Calculated properties

* Ra<sub>2</sub>Ag<sub>5</sub>CmS<sub>6</sub> in C2/m, monoclinic: r2SCAN meta-GGA formation energy -1.18 eV per atom
* Hf1 Na2 Pb1 Te4 in P2/m: r²SCAN+rVV10 formation energy -0.91 eV per atom
* La<sub>5</sub>Y<sub>5</sub>Sc<sub>2</sub> in C2/m, monoclinic: r2SCAN meta-GGA formation energy 0.07 eV per atom
* Nb<sub>2</sub>Co<sub>2</sub>AlSb in I-42d, tetragonal: r2SCAN meta-GGA formation energy -0.39 eV per atom
* PdCuZn<sub>6</sub> in R-3m, rhombohedral: r2SCAN meta-GGA formation energy -0.18 eV per atom
* Y4In5S13 in Pbam: r2SCAN meta-GGA formation energy -1.45 eV per atom
* CrP<sub>4</sub>O<sub>12</sub> in P-1, triclinic: r²SCAN+U formation energy -2.24 eV per atom
* HfTe in Pnma, orthorhombic: r2SCAN meta-GGA formation energy -0.75 eV per atom
* ScZrNi<sub>2</sub>Al<sub>4</sub> in Amm2, orthorhombic: r2SCAN meta-GGA formation energy -0.69 eV per atom
* Ba<sub>2</sub>PdAgSb<sub>2</sub> in P-6m2, hexagonal: r²SCAN+rVV10 formation energy -0.97 eV per atom
* Ba2BiCuO6 in I4/mmm: r2SCAN meta-GGA formation energy -1.77 eV per atom
* Zr2MnPt in P4/mmm: r2SCAN meta-GGA formation energy -0.56 eV per atom
* Ba<sub>4</sub>AuGa in C2/c, monoclinic: r2SCAN meta-GGA formation energy -0.40 eV per atom
* MgGaAl in P-6m2, hexagonal: r2SCAN meta-GGA formation energy -0.04 eV per atom
* Zr<sub>5</sub>Ni<sub>2</sub>Rh in I4/mcm, tetragonal: r2SCAN meta-GGA formation energy -0.41 eV per atom
* AgZnF<sub>5</sub> in C2/c, monoclinic: r2SCAN meta-GGA formation energy -1.71 eV per atom